Calculated properties

r2SCAN gives an O atom (bonded to 3 In at 2.06 to 2.12 Å) in amorphous ternary oxide containing indium and zinc in a mole ratio of 5 to 1 (melt-quench model no. 7, without defects) (remark: such values missed their lab check; a learned potential made the glass) a nuclear quadrupole coupling constant C_Q of ¹⁷O of 5.31 MHz and an EFG tensor asymmetry of 0.32. r2SCAN gives a substitutional Ni impurity at the N site in Nb₄N₃ [I4/mmm] (lowest-energy inequivalent site) (remark: not checked against measurements) a solution energy of Ni relative to bulk Ni and N₂ of 5.01 eV. ωB97X-D3(BJ) gives the gas-phase silylation MoH2(EtCp)2 + SiH4 → MoH2(EtCp)(SiH3) + EtCpH (EtCpH: 1-ethylcyclopentadiene) (remark: an atom bridges the metal and another atom in the product) a Mo–Si internuclear separation for the new bond in the first-listed product of 2.33 angstrom, a MBO(Mo–Si) for the new bond in the first product of 1.07 and a charge on Mo in the first product from Hirshfeld population analysis of 0.31 e. DD-PBE0 on HSE06 geometries gives an interstitial Co atom in silicon-I (charge 0, spin 1/2, about D3d symmetry, nucleus: Si with 4 Si at 2.35 to 2.36 Å, 3.55 Å from the atom with the most spin, mean of 6 alike) (remark: not HSE06's ground state; the isotropic part lacks core polarization) a ²⁹Si Fermi contact term of -2.30 MHz and a ²⁹Si dipolar hyperfine coupling T (A∥ = a_iso + 2T) of -0.89 MHz. harmonic transition-state theory on r2SCAN+rVV10//rev-vdW-DF2 predicts that the reaction Si₃H₈* → SiH₃SiHSiH₃* + H* on Si-terminated NiSi₂(111) precovered with 7.8 CO per nm² (cell cross-section 1.15 nm^2) (remark: the same calculation in rev-vdW-DF2 missed its lab check on clean surfaces' barriers; the layer has a lower arrangement that the search missed; counts from the reactant's rearranged layer; the top may be too high, as its layer is in a higher form than the reactant's; the layer is metastable) has a log10 of the reactive sticking coefficient at 300 °C, neglecting site blocking by the layer of -7.8. rev-vdW-DF2 predicts that the band of the bend of OH bonded to Si (one mode per cell) at the reacting site after the step O-SiH2(NEt2)* + H2O → O-SiH2(OH)* + HNEt2 (earlier: SiH2(NEt2)2 binds at O-H and loses NEt2 as HNEt2) on amorphous InGaZnO₄ with a surface OH density of 6.9 nm⁻² (supercell cross-section 1.2 nm²) (remark: not checked against measurements; one small patch, and a learned potential made the glass; the product may have lower forms) has an absolute IR intensity A per cell (E-field perpendicular to the surface) of 3.6 km/mol. HISS gives P on C's site near the interface of SiO2 on the polar faces of 4H-SiC (3.8 Å into the 4H-SiC from interface 1, the Si face, (0001), of 4H-SiC against SiO2) (remark: one site in one model; one charge is only metastable; the same calculation in HSE06 missed its lab check) a thermodynamic transition level ε(0/-1) relative to the 4H-SiC valence band maximum of 3.86 eV. DD-PBE0 on HSE06 geometries predicts that a substitutional O impurity at the N site neighboring a substitutional Mn impurity at the Ga site in wurtzite gallium nitride [P6₃mc] (charge 0, spin 5/2, about Cs symmetry, nucleus: Mn with 3 N at 2.05 Å and 1 O at 2.16 Å, part of the defect and with the most spin) (remark: not checked against measurements) has an e²Qq/h (⁵⁵Mn) of 54.5 MHz. r2SCAN+rVV10//rev-vdW-DF2 predicts that the reaction Rh(EtCp)(CO)2* → Rh(CO)2* + (EtCp)* on Rh(111) precovered with 1.3 (EtCp) per nm² (1.57 nm² cell) (remark: the same calculation in rev-vdW-DF2 missed its lab check on clean surfaces' barriers; only an estimate, as no saddle converged; the slab's lower magnetic state isn't used) has an Ea from the adsorbed reactant of 0.88 eV and an apparent activation barrier, referenced to the gas-phase reactant of -3.09 eV. r2SCAN on r2SCAN+rVV10 geometries predicts that intact adsorbed HfI4 on a-SiO₂ terminated by OSi(CH3)3 (2.1 nm⁻²) and OH (2.1 nm⁻²) (θ = 0.69 nm⁻²) (remark: one small patch, and a learned potential made the glass; the surface is metastable, as it has a lower form) has an adsorbate-induced vacuum level shift relative to the adsorbate-free surface of 0.81 eV. DD-r2SCAN predicts that As on B's site in cubic BAs [F-43m] (net spin 0 μB at charge +2 and 1 μB at charge +1) (remark: such values missed their lab check) has a full width at half maximum of the emission band at 0 K for electron capture at charge +2 of 0.12 eV and a spectral width of the emission at T = 0 K (h⁺ capture, initial q = +1) of 0.12 eV. G0W0@ωB97X-D3(BJ)//ωB97X-D3(BJ) predicts that gaseous SnH2(py) (name: dihydrido(pyridine)tin) has an ionization energy of occupied level 1, counted from the highest, degenerate levels grouped of 7.4 eV. RPBE-D3(0) on r2SCAN+rVV10 geometries predicts that one H atom on free-standing pristine monolayer 1H-MoS2 (at the transition state for passing through) has a net magnetic moment of 1 μB. G0W0@ωB97X-D3(BJ)//ωB97X-D3(BJ) predicts that gaseous PdCl2(cod) (name: dichloro(1,5-cyclooctadiene)palladium) (remark: not checked against measurements) has an ionization energy of occupied level 7, counted from the highest, degenerate levels grouped of 11.4 eV, an ionization energy of occupied level 8, counted from the highest, degenerate levels grouped of 12.3 eV, an ionization energy of occupied level 9, counted from the highest, degenerate levels grouped of 12.3 eV, an ionization energy of occupied level 10, counted from the highest, degenerate levels grouped of 12.3 eV, an ionization energy of occupied level 11, counted from the highest, degenerate levels grouped of 12.7 eV and an ionization energy of occupied level 12, counted from the highest, degenerate levels grouped of 13.7 eV. harmonic transition-state theory on r2SCAN+rVV10//rev-vdW-DF2 gives the reaction SiH4* → SiH3* + H* on Si-terminated tetragonal MoSi2(112) precovered with 6.5 I per nm² (1.24 nm² cell) (remark: the same calculation in rev-vdW-DF2 missed its lab check on clean surfaces' barriers; the layer has a lower arrangement that the search missed; the surface itself rearranges) a log10 of the reactive sticking coefficient at 300 °C, neglecting site blocking by the layer of -11.7. PW6B95-D3(BJ)//ωB97X-D3(BJ) predicts that the metathesis reaction TaH₂(CH₃)Cl₂ + BH₃ → TaH₃Cl₂ + BH₂CH₃ in the gas phase (remark: not checked against measurements) has an enthalpy change of the reaction at 298 K of -14.6 kJ mol⁻¹. HSE06-D3(BJ)//r2SCAN+rVV10 gives the reaction N-InMe2* + N2H4 → N-InMe(NHNH2)* + CH4 (co-reactant's ligand exchange; following N-H* + InMe3 → N-InMe2* + CH4; the grafted In is bonded to one N and two NH2 of the surface) on β-Si₃N₄(0001) functionalized with 6.0 NH₂ and 6.0 NH per square nanometer (slab area 1.50 nm² per cell) a calculated E_LUMO − E_HOMO of the thin slab before the step (surface states counted) of 4.28 eV, a vacuum-referenced highest occupied level of the unreacted slab of -5.24 eV, a lowest unoccupied eigenvalue of the slab prior to the step (E_vac = 0) of -0.96 eV, a calculated band gap of the thin slab at the transition state (surface states included) of 3.47 eV, a calculated thin-slab band gap including surface states after the reaction and removal of any gaseous product of 4.17 eV and a highest occupied orbital energy E_HOMO of the reacted slab (vacuum level at zero, any gaseous product desorbed) of -5.28 eV. r2SCAN+rVV10 gives an isolated slab with 5 metal-atom layers built from bulk P42/nmc ZrO₂ in the (101) orientation (indexed in a 3.6 × 3.6 × 5.2 Å basis, double-sided replacement of oxygen with NH, 4 per side per 45 Å² cell) (remark: not checked against measurements) a tensile (+) or compressive (−) surface stress along the cell's 7.19 Å axis of 1.70 N/m, a surface stress ⊥ 7.19 Å cell edge (+ tensile, − compressive) of 2.23 N/m and an unsigned shear surface stress along the cell's 7.19 Å side of 0.12 N/m. r2SCAN+rVV10 on rev-vdW-DF2 geometries gives an ordered monolayer of the silanetriol C6H7F9O3Si (O-H* + R-Si(OH)3 → O-Si(OH)2R* + H2O, R = 1H,1H,2H,2H-perfluorohexyl) on OH-covered (0001) face of α-Al₂O₃ bearing 15.3 bridging OH groups per square nanometre (2-molecule cell, 3.41 molecules/nm²) (remark: not checked against measurements; the silanes aren't cross-linked) a ΔE_rxn per molecule (vs uncoated surface + gas, negative if favourable) of -0.93 eV. r2SCAN with a full core hole predicts that an O atom (neighbours Ga at 1.83 Å (which has 4 O), Ga at 1.95 Å (5 O), Ga at 2.00 Å (4 O), In at 2.62 Å (6 O)) in amorphous In-Ga oxide (In:Ga = 1:5) (defect-free, quenched sample 5, 1 eV broadening, energy scale calibrated to ZnO's measured peak) (remark: such values missed their lab check; a learned potential made the glass) has a X-ray absorption onset E_onset at the O K edge (0.25 Mb criterion) of 532.44 eV, a centroid energy of the O K-edge absorption spectrum between 528 and 548 eV of 538.93 eV, an O K-edge XANES peak energy (peak 1 of 3) of 535.0 eV, an energy of the 2nd of 3 maxima in the oxygen K-edge X-ray absorption spectrum of 540.5 eV and an O K-edge photoabsorption peak location (no. 3 of 3) of 543.1 eV. r2SCAN predicts that an O atom (bonded to 1 In, 1 Ga and 2 Zn; 2.96 Å from the defect) at an O vacancy holding one H (charge +1; as H on metal; the missing O was bonded to 2 Ga and 1 Zn; nearest metals Ga at 1.7 Å, Ga at 1.7 Å, Zn at 2.6 Å, Ga at 3.5 Å and Zn at 3.5 Å) in amorphous mixed oxide of indium, gallium and zinc in the atomic proportions 2:3:1 (remark: not checked against measurements; a learned potential made the glass; includes a lasting rearrangement of the glass; without the cell's charged background, about 0.2 eV higher per unit of positive charge; with the core hole its sign may differ) has an initial-state O 1s core-level binding energy shift relative to the O average in the defect-free film of 0.96 eV and an initial-state ΔBE(O 1s) vs. the same atom without the defect of 0.45 eV. r2SCAN predicts that an O atom (bonded to 3 In at 2.14 to 2.18 Å) in amorphous mixed oxide of indium, gallium and zinc in the atomic proportions 5:1:3 (melt-quench model no. 6, without defects) (remark: such values missed their lab check; a learned potential made the glass) has a nuclear quadrupole coupling constant C_Q of ¹⁷O of 4.22 MHz and an EFG tensor asymmetry of 0.42. HISS predicts that a substitutional vanadium impurity at the Si site neighboring a substitutional Cl impurity at the C site in 4H-silicon carbide (C(h) and Si(h) sites, total moment 2 μB at q = 0 and 3 μB at q = -1, metastable geometry at q = 0) (remark: the spin is unsure; depends on the cell's size; such values missed their lab check) has a lattice relaxation energy in charge state 0, starting from the relaxed structure of charge state -1 of 0.59 eV, a mean number of phonons emitted (Huang–Rhys factor) on relaxing in charge state 0 from the charge -1 geometry of 9.1, an effective phonon energy ħΩ in charge state 0, along the 0/-1 configuration coordinate of 60 meV, a lattice relaxation energy in charge state -1, starting from the relaxed structure of charge state 0 of 0.42 eV, a mean number of phonons emitted (Huang–Rhys factor) on relaxing in charge state -1 from the charge 0 geometry of 6.2 and an effective phonon energy ħΩ in charge state -1, along the 0/-1 configuration coordinate of 60 meV. HSE06 gives an interstitial N atom in ordered Hf₀.₅Zr₀.₅O₂ [Pc] (net magnetization 1 μB (q = +4), 0 μB (q = +3), metastable geometry for q = +3) (remark: one charge is never the lowest (negative U); an unsure charge correction; the host also self-traps holes; from an extrapolated curve; such barriers missed their lab check, and real ones can be far lower) a nonradiative hole capture barrier in the Marcus approximation, charge state +3 before capture of 0.19 eV.